With DFT-r2SCAN, we obtain for TiWO4 (I-4m2) (-2.25% biaxial strain in the (001) plane, other dimensions held) a mean NN distance of 1.908 angstrom, a shortest O–X distance (X in the first shell) of 1.907 angstrom and a longest center-to-vertex distance in the O coordination polyhedron of 2.113 angstrom. With DFT (LDA), we obtain for a 2D form of GeSe a mean NN distance of 2.535 angstrom, a distance between the outermost atomic planes of 2.880 angstrom, a unit-cell parameter a of 3.718 angstrom, a b lattice parameter of 10.09 angstrom and a ⟨dNN⟩ (Se site, 3-fold coordination) of 2.552 angstrom. With DFT-r2SCAN, we obtain for a sheet of InGa5Te6 (-1.2% biaxial strain in its plane) a mean NN distance of 2.576 angstrom, a distance between the outermost atomic planes of 5.615 angstrom, a shortest In–X distance (X in the first shell) of 2.594 angstrom and a longest center-to-vertex distance in the In coordination polyhedron of 2.822 angstrom. Calculations on Co3La7 (No. 186) (constrained to the La7Pd3 lattice) with DFT-PBE yield a mean NN distance of 2.746 angstrom and a ⟨dNN⟩ (Co site, 6-fold coordination) of 2.950 angstrom. With DFT (LDA), we obtain for wurtzite AsIn (No. 186) (under +2.25% shear between [1-100] and [11-20]) a mean NN distance of 2.607 angstrom, a shortest As–X distance (X in the first shell) of 2.607 angstrom and a longest center-to-vertex distance in the As coordination polyhedron of 2.619 angstrom. Calculations on TiAlB4 (Pmmm) (on the lattice of ZrAlB4) with DFT-PBE yield a mean NN distance of 2.006 angstrom and a ⟨dNN⟩ (Ti site, 12-fold coordination) of 2.473 angstrom. With DFT-PBEsol, we obtain for AuIn2Ni (No. 10) ((100) plane strained biaxially by +1.5%, remaining dimensions unchanged) a mean NN distance of 2.685 angstrom, a shortest In–X distance (X in the first shell) of 2.652 angstrom and a longest center-to-vertex distance in the In coordination polyhedron of 2.982 angstrom. With DFT-r2SCAN, we obtain for a 2D form of ReSe4V (constrained to the VReS4 lattice) a mean NN distance of 2.446 angstrom, a distance between the outermost atomic planes of 3.338 angstrom and a ⟨dNN⟩ (Se site, 3-fold coordination) of 2.458 angstrom. Calculations on Mg2O8Pd3 (No. 186) (under +2.25% shear between [1-100] and [0001]) with DFT-PBEsol yield a mean NN distance of 1.980 angstrom, a shortest Pd–X distance (X in the first shell) of 1.975 angstrom and a longest center-to-vertex distance in the Pd coordination polyhedron of 2.033 angstrom. Calculations on Pb2S2SeSn2Te (No. 25) ((001) plane strained biaxially by +3%, remaining dimensions unchanged) with DFT-PBE yield a mean NN distance of 2.940 angstrom, a shortest Se–X distance (X in the first shell) of 3.063 angstrom and a longest center-to-vertex distance in the Se coordination polyhedron of 3.185 angstrom. Calculations on CHfNTa (No. 156) (constrained to the HfWCN lattice) with DFT-PBEsol yield a mean NN distance of 2.222 angstrom and a ⟨dNN⟩ (Ta site, 6-fold coordination) of 2.211 angstrom. Calculations on Al2InN3 (No. 186) (under +2.25% shear between [1-100] and [0001]) with DFT-PBEsol yield a mean NN distance of 1.923 angstrom, a shortest N–X distance (X in the first shell) of 1.870 angstrom and a longest center-to-vertex distance in the N coordination polyhedron of 2.184 angstrom. With DFT-PBEsol, we obtain for VZr (No. 221) (uniaxial ε_[001] = +2.4%, ε⊥ = 0) a mean NN distance of 2.896 angstrom, a shortest V–X distance (X in the first shell) of 2.896 angstrom and a longest center-to-vertex distance in the V coordination polyhedron of 2.896 angstrom. Calculations on BiEu3P (No. 187) (constrained to the Ba3PBi lattice) with DFT-PBE yield a mean NN distance of 3.207 angstrom and an average first-shell bond length around the Eu site of 3.102 angstrom. With DFT-PBE, we obtain for CSi6Sn (No. 111) (uniaxial ε_[001] = +2.25%, ε⊥ = 0) a mean NN distance of 2.194 angstrom, a shortest C–X distance (X in the first shell) of 2.046 angstrom and a longest center-to-vertex distance in the C coordination polyhedron of 2.046 angstrom. With DFT-PBE, we obtain for tetragonal Ba2CuO6Tl2 ((100) plane strained biaxially by +3%, remaining dimensions unchanged) a mean NN distance of 2.154 angstrom, a shortest O–X distance (X in the first shell) of 1.952 angstrom and a longest center-to-vertex distance in the O coordination polyhedron of 2.067 angstrom. With DFT-PBE, we obtain for Si2Ta (No. 139) (constrained to the WSi2 lattice) a mean NN distance of 2.608 angstrom and a ⟨dNN⟩ (Ta site, 10-fold coordination) of 2.632 angstrom. With DFT-PBE, we obtain for O10Ta3V (No. 6) ((001) plane strained biaxially by +2%, remaining dimensions unchanged) a mean NN distance of 1.858 angstrom, a shortest V–X distance (X in the first shell) of 1.604 angstrom and a longest center-to-vertex distance in the V coordination polyhedron of 1.772 angstrom. With DFT-r2SCAN, we obtain for Ba2O9SrTi3 (No. 65) (uniaxial ε_[100] = +1.6%, ε⊥ = 0) a mean NN distance of 2.151 angstrom, a shortest O–X distance (X in the first shell) of 1.984 angstrom and a longest center-to-vertex distance in the O coordination polyhedron of 2.024 angstrom. Calculations on Nb3Mo3CuAl (R3) (+3.6% shear strain between [11-20] and [0001]) with DFT-PBEsol yield a mean NN distance of 2.549 angstrom, a shortest Mo–X distance (X in the first shell) of 2.454 angstrom and a longest center-to-vertex distance in the Mo coordination polyhedron of 3.157 angstrom. With DFT-PBEsol, we obtain for AsGa3Sb2 (No. 44) (constrained to the In3AsSb2 lattice) a mean NN distance of 2.687 angstrom and a ⟨dNN⟩ (Ga site, 4-fold coordination) of 2.754 angstrom. Calculations on Li2MgPb (Fm-3m) (on the lattice of Li2CdPb) with DFT-PBE yield a mean NN distance of 2.969 angstrom and a ⟨dNN⟩ (Mg site, 8-fold coordination) of 2.969 angstrom. With DFT-PBE, we obtain for a 2D form of HfS3SeSn (in-plane uniaxial ε = +1.6%, ⊥ shortest lattice translation, other dimensions kept constant) a mean NN distance of 2.584 angstrom, a distance between the outermost atomic planes of 3.245 angstrom, a shortest Sn–X distance (X in the first shell) of 2.583 angstrom and a longest center-to-vertex distance in the Sn coordination polyhedron of 2.683 angstrom. Calculations on BaBiCl8La (No. 5) (uniaxial ε_[010] = +2%, ε⊥ = 0) with DFT-PBEsol yield a mean NN distance of 2.875 angstrom, a shortest La–X distance (X in the first shell) of 2.847 angstrom and a longest center-to-vertex distance in the La coordination polyhedron of 2.915 angstrom. Calculations on GeO8Si2Zr (No. 5) ((100) plane strained biaxially by -4.5%, remaining dimensions unchanged) with DFT-PBEsol yield a mean NN distance of 1.674 angstrom, a shortest Zr–X distance (X in the first shell) of 1.941 angstrom and a longest center-to-vertex distance in the Zr coordination polyhedron of 1.950 angstrom. Calculations on a 2D form of BiNiSbTe4 with DFT-PBE yield a mean NN distance of 2.897 angstrom, a distance between the outermost atomic planes of 10.50 angstrom, a unit-cell parameter a of 4.197 angstrom and a ⟨dNN⟩ (Ni site, 6-fold coordination) of 2.758 angstrom. With DFT-PBEsol, we obtain for Al2B3N5 (No. 160) (constrained to the Sb2B3N5 lattice) a mean NN distance of 1.660 angstrom and an average first-shell bond length around the Al site of 1.955 angstrom. Calculations on K2Li8TaNbO10 (P1) (+1.6% biaxial strain in the (010) plane, other dimensions held) with DFT (LDA) yield a mean NN distance of 1.969 angstrom, a shortest Ta–X distance (X in the first shell) of 1.880 angstrom and a longest center-to-vertex distance in the Ta coordination polyhedron of 2.310 angstrom. With DFT-r2SCAN, we obtain for ordered CdS0.8Se0.2 (No. 8) ((010) plane strained biaxially by +3%, remaining dimensions unchanged) a mean NN distance of 2.607 angstrom, a shortest Se–X distance (X in the first shell) of 2.683 angstrom and a longest center-to-vertex distance in the Se coordination polyhedron of 2.708 angstrom. Calculations on AsBi4IO4 (No. 12) (uniaxial ε_[001] = +1.5%, ε⊥ = 0) with DFT-r2SCAN yield a mean NN distance of 2.421 angstrom, a shortest Bi–X distance (X in the first shell) of 2.191 angstrom and a longest center-to-vertex distance in the Bi coordination polyhedron of 2.464 angstrom. With DFT-PBEsol, we obtain for ordered NiSi0.25Ge0.75 (No. 6) ((100) plane strained biaxially by +3%, remaining dimensions unchanged) a mean NN distance of 2.339 angstrom, a shortest Ge–X distance (X in the first shell) of 2.350 angstrom and a longest center-to-vertex distance in the Ge coordination polyhedron of 2.876 angstrom. Calculations on BaCd2P2 (P-3m1) (-2.4% biaxial strain in the (0001) plane, other dimensions held) with DFT-PBE yield a mean NN distance of 2.750 angstrom, a shortest Ba–X distance (X in the first shell) of 3.211 angstrom and a longest center-to-vertex distance in the Ba coordination polyhedron of 3.211 angstrom.